Compound, Case, Functional, Remark, Result
"Cd-substituted Ge (Fd-3m, dopant site fraction 3.12%, dopant density 1.4×10²¹ cm⁻³)", "periodic dopants in the neutral charge state, undoped r2SCAN lattice vectors, spin-orbit effects omitted, bottom of the conduction band taken at L", TASK on r²SCAN geometries, not checked against measurements, hole Fermi energy Ev − EF of the undoped host at equal hole density in the rigid-band approximation 0.796 eV; Fermi-level DOS of the undoped crystal in the rigid-band approximation (RBA) at the same hole density p 6.4e+21 per eV per cm³
crystalline GaSb (F-43m) containing 6.25 Be_Ga impurities per hundred Ga sites (1.1×10²¹ cm⁻³), "periodically repeated neutral impurity, at the pure host's r2SCAN+rVV10 lattice constants, SOC not included", TASK on r²SCAN geometries, not checked against measurements, penetration of the Fermi level into the valence band 0.406 eV; height of the conduction-band minimum (CBM) above the Fermi energy 1.386 eV
AlAs (F-43m) with C on 6.25% of the As sites (1.4×10²¹ cm⁻³), "periodic array of neutral dopants, at the undoped r2SCAN lattice, no spin-orbit coupling", DFT (r2SCAN), not checked against measurements, EV − EF (undoped host with the same number of holes in jellium) 0.227 eV
crystalline AlAs (F-43m) containing 6.25 Cd_Al impurities per hundred Al sites (1.4×10²¹ cm⁻³), "neutral dopants in a periodic supercell, undoped r2SCAN lattice parameters, without SOC", HSE06 on r²SCAN geometries, not checked against measurements, penetration of the Fermi level into the valence band 0.192 eV; height of the conduction-band minimum (CBM) above the Fermi energy 2.162 eV
crystalline AlAs (F-43m) containing 6.25 Zn_Al impurities per hundred Al sites (1.4×10²¹ cm⁻³), "neutral dopants in a periodic supercell, undoped r2SCAN lattice parameters, without SOC", LAK on r²SCAN geometries, not checked against measurements, EV − EF (undoped host with the same number of holes in jellium) 0.230 eV
Te-site-doped CdTe (F-43m) with 4.5×10²⁰ N atoms per cm³ (3.12% of that sublattice), "periodically repeated neutral impurity, at the pure host's r2SCAN+rVV10 lattice constants, SOC not included", TASK on r²SCAN geometries, not checked against measurements, hole Fermi energy Ev − EF of the undoped host at equal hole density in the rigid-band approximation 0.127 eV; Fermi-level DOS of the undoped crystal in the rigid-band approximation (RBA) at the same hole density p 5.4e+21 per eV per cm³
ZnTe (F-43m) with As on 3.12% of the Te sites (5.6×10²⁰ cm⁻³), "periodic array of neutral dopants, at the undoped r2SCAN+rVV10 lattice, no spin-orbit coupling", DFT (r2SCAN), not checked against measurements, penetration of the Fermi level into the valence band 0.153 eV; height of the conduction-band minimum (CBM) above the Fermi energy 1.958 eV
In-site-doped InP (F-43m) with 6.1×10²⁰ Hg atoms per cm³ (3.12% of that sublattice), "periodically repeated neutral impurity, at the pure host's r2SCAN+rVV10 lattice constants, SOC not included", DFT (r2SCAN), not checked against measurements, penetration of the Fermi level into the valence band 0.163 eV; height of the conduction-band minimum (CBM) above the Fermi energy 1.158 eV
"Ge:Be (Fd-3m, [Be] = 3.4×10²⁰ cm⁻³, 0.781% of Ge sites)", "periodic dopants in the neutral charge state, undoped r2SCAN lattice vectors, spin-orbit effects omitted, bottom of the conduction band taken at L", LAK on r²SCAN geometries, not checked against measurements, penetration of the Fermi level into the valence band 0.306 eV; height of the conduction-band minimum (CBM) above the Fermi energy 1.010 eV
"2H-MoS2:Ta (P63/mmc, [Ta] = 5.8×10²⁰ cm⁻³, 3.12% of Mo sites)", "layered bulk, neutral dopants in a periodic supercell, undoped r2SCAN+rVV10 lattice parameters, without SOC", HSE06 on r²SCAN+rVV10 geometries, not checked against measurements, hole Fermi energy Ev − EF of the undoped host at equal hole density in the rigid-band approximation 0.343 eV; Fermi-level DOS of the undoped crystal in the rigid-band approximation (RBA) at the same hole density p 2.7e+21 per eV per cm³
"Mg-substituted GaAlAs2 (P-4m2, 6.25% of Ga atoms replaced, dopant density 6.8×10²⁰ cm⁻³)", "chemically ordered alloy, periodic neutral impurities, r2SCAN lattice of the undoped host, spin-orbit coupling neglected", LAK on r²SCAN geometries, not checked against measurements, hole Fermi energy Ev − EF of the undoped host at equal hole density in the rigid-band approximation 0.185 eV; Fermi-level DOS of the undoped crystal in the rigid-band approximation (RBA) at the same hole density p 5.9e+21 per eV per cm³
P-site-doped GaP (F-43m) with 7.7×10²⁰ Ge atoms per cm³ (3.12% of that sublattice), "neutral dopants in a periodic supercell, undoped r2SCAN lattice parameters, without SOC", LAK on r²SCAN geometries, not checked against measurements, hole Fermi energy Ev − EF of the undoped host at equal hole density in the rigid-band approximation 0.208 eV; Fermi-level DOS of the undoped crystal in the rigid-band approximation (RBA) at the same hole density p 5.7e+21 per eV per cm³